Calculated properties

At the DFT-r2SCAN level, AgHgSF [Pmma] shows an E_f of -0.75 eV atom⁻¹.
According to DFT-HSE06, half-Heusler TiPtSn has a calculated band gap of 1.33 eV.
According to DFT-r2SCAN, Hf3WN6 [Cmc21] has an E_f of -1.45 eV atom⁻¹.
At the evGW0 level, chalcopyrite-type ZnGeP2 shows a calculated band gap of 2.08 eV. Measurements on it find a band gap of 2.2 eV (chalcopyrite, 0 K, direct).
According to DFT-PBEsol, YAuSi [P63mc] has a shear modulus G of 46 GPa and a Young's modulus of 119 GPa.
According to Eliashberg theory (on r²SCAN's linear response, with PBEsol's spin-orbit correction), Sc3SbTe2 [Immm] has a λ × mean-squared phonon energy from r2SCAN (SOC correction included, if any) of 113 meV² and an α²F-weighted log-average phonon energy from r2SCAN, including any correction for SOC of 14.7 meV.
According to DFT-r2SCAN, a ScTi2Al5(114) slab [I4/mmm] has a work function Φ of 4.18 eV.
According to DFT-r2SCAN, Hf4MoIr3 [Im-3m] has a net spin moment of 0.00 μ_B/atom.
At the DFT-r2SCAN level, Na2CuP [Cmcm] shows a κ_lat along the a axis at 300 K from the phonon Boltzmann equation in r2SCAN of 2.76 W m⁻¹ K⁻¹, a κL along b at 300 K (r2SCAN, phonon BTE) of 2.47 W m⁻¹ K⁻¹, a c-axis lattice thermal conductivity at 300 K from the Boltzmann transport equation with r2SCAN of 3.93 W m⁻¹ K⁻¹, a MFP below which phonons contribute 50% of κ_lat at 300 K (r²SCAN, BTE) of 11.0 nm, a mean κ_lat at 300 K with no phonon–isotope scattering (r2SCAN phonon BTE) of 3.07 W m⁻¹ K⁻¹ and a r2SCAN BTE 4ph share of heat-carrying phonon scattering at T = 300 K of 11.6 %.
At the DFT-r2SCAN level, rhombohedral Ca3SiO5 [R3m] shows an incompressibility of 109 GPa.
At the HSEsol level, Mg3CdS4 [P-43m] (remark: without LO-TO splitting) shows a highest Γ-point phonon frequency of 346 cm-1.
At the DFT-r2SCAN level, BaPt2Al [Pnma] shows a mass density of 10.57 g/cm³, an energy relative to the most stable decomposition products of 151 meV atom⁻¹, an atomisation energy per atom of 5.09 eV atom⁻¹ and a DOS(EF) of 0.35 per eV per atom.
According to r²SCAN+rVV10, SrInBi [Pnma] has a volume per atom of 34.7 Å3/atom.
According to r²SCAN+rVV10, RbLaSi(CN2)4 [I-4] has a mass density of 2.86 g/cm³, an energy relative to the most stable decomposition products of 34 meV atom⁻¹ and an atomisation energy per atom of 5.91 eV atom⁻¹.
At the DFT-r2SCAN level, VW [Cmmm] shows a volume per atom of 14.6 Å3/atom.
According to r²SCAN+U, ZnAlCrO4 [P4122] has a shear modulus G of 96 GPa and a Young's modulus of 249 GPa.